DFT results

LuCuO<sub>3</sub> (space group #62)
functional: r2SCAN
G: 69.8 GPa
Young modulus: 182 GPa
Poisson's ratio ν: 0.30
ρ: 8.80 g/cm3
hydrostatic bulk modulus: 143 GPa
Ranganathan–Ostoja-Starzewski anisotropy index: 0.57

Y<sub>3</sub>AlGe<sub>3</sub> (space group #63)
functional: r2SCAN
G: 56.0 GPa
Young modulus: 138 GPa
Poisson's ratio ν: 0.23
ρ: 5.60 g/cm3
hydrostatic bulk modulus: 84.5 GPa
Ranganathan–Ostoja-Starzewski anisotropy index: 0.23

La<sub>3</sub>Pd<sub>4</sub>Si<sub>4</sub> (space group #71)
functional: r2SCAN
G: 38.4 GPa
Young modulus: 103 GPa
Poisson's ratio ν: 0.34
ρ: 7.03 g/cm3
hydrostatic bulk modulus: 108 GPa
Ranganathan–Ostoja-Starzewski anisotropy index: 0.13

Zr<sub>6</sub>GeSb<sub>2</sub> (space group #189)
functional: r2SCAN
G: 63.1 GPa
Young modulus: 162 GPa
Poisson's ratio ν: 0.28
ρ: 7.27 g/cm3
hydrostatic bulk modulus: 121 GPa
Ranganathan–Ostoja-Starzewski anisotropy index: 0.04

C<sub>4</sub>H<sub>8</sub>Cl<sub>2</sub>CoO<sub>2</sub> (space group #15)
functional: r2SCAN+rVV10
G: 10.5 GPa
Young modulus: 26.8 GPa
Poisson's ratio ν: 0.27
ρ: 2.08 g/cm3
hydrostatic bulk modulus: 17.2 GPa
Ranganathan–Ostoja-Starzewski anisotropy index: 1.8

Ba2AlS4 (space group P-1)
functional: r2SCAN+rVV10
G: 19.7 GPa
Young modulus: 51.1 GPa
Poisson's ratio ν: 0.30
ρ: 3.78 g/cm3
hydrostatic bulk modulus: 41.0 GPa
Ranganathan–Ostoja-Starzewski anisotropy index: 0.73

Ag<sub>9</sub>ZnIn<sub>2</sub> (space group #123)
functional: r2SCAN
G: 23.7 GPa
Young modulus: 65.7 GPa
Poisson's ratio ν: 0.39
ρ: 9.88 g/cm3
hydrostatic bulk modulus: 95.6 GPa
Ranganathan–Ostoja-Starzewski anisotropy index: 3.2

NaSrSb (space group #189)
functional: r2SCAN+rVV10
G: 24.7 GPa
Young modulus: 59.2 GPa
Poisson's ratio ν: 0.20
ρ: 4.09 g/cm3
hydrostatic bulk modulus: 32.4 GPa
Ranganathan–Ostoja-Starzewski anisotropy index: 0.09

La4CoIn12 (space group Im-3m)
functional: r2SCAN
G: 38.3 GPa
Young modulus: 94.4 GPa
Poisson's ratio ν: 0.23
ρ: 7.62 g/cm3
hydrostatic bulk modulus: 59.0 GPa
Ranganathan–Ostoja-Starzewski anisotropy index: 0.00

V4W3Mo (space group Pmmm)
functional: r2SCAN
G: 63.1 GPa
Young modulus: 175 GPa
Poisson's ratio ν: 0.38
ρ: 12.3 g/cm3
hydrostatic bulk modulus: 253 GPa
Ranganathan–Ostoja-Starzewski anisotropy index: 0.89

La<sub>3</sub>Ru<sub>2</sub>Pd (space group #123)
functional: r2SCAN
G: 19.2 GPa
Young modulus: 53.7 GPa
Poisson's ratio ν: 0.40
ρ: 8.71 g/cm3
hydrostatic bulk modulus: 86.7 GPa
Ranganathan–Ostoja-Starzewski anisotropy index: 2.0

RhGeS<sub>3</sub> (space group #11)
functional: r2SCAN+rVV10
G: 26.6 GPa
Young modulus: 67.8 GPa
Poisson's ratio ν: 0.27
ρ: 4.92 g/cm3
hydrostatic bulk modulus: 41.2 GPa
Ranganathan–Ostoja-Starzewski anisotropy index: 4.8